DFT results

- Cu2Bi3I2 in R-3m: vdW-DF-cx magnetic moment 0.00 μB/atom
- Ti2WPb in No. 129: DFT-PBEsol magnetic moment 0.00 μB/atom
- Ba3PO2N2H in Pnma: DFT-r2SCAN magnetic moment 0.00 μB/atom
- AuHf8C4SeBr7 in P3m1: DFT-PBEsol magnetic moment 0.00 μB/atom
- MgBeSe2 in No. 33: DFT-r2SCAN magnetic moment 0.00 μB/atom
- Ti6S7 in No. 44: r2SCAN+rVV10 magnetic moment 0.00 μB/atom
- Tl16La7UCl40 in No. 8: r2SCAN+rVV10 (remark: the magnetic order is undecided) magnetic moment 0.05 μB/atom
- ScTaC2 in No. 166: DFT-r2SCAN magnetic moment 0.00 μB/atom